Calculated properties

Cs₃GeTe₃ (space group C2/c); r2SCAN+rVV10; G 8 GPa; modulus of elasticity 21 GPa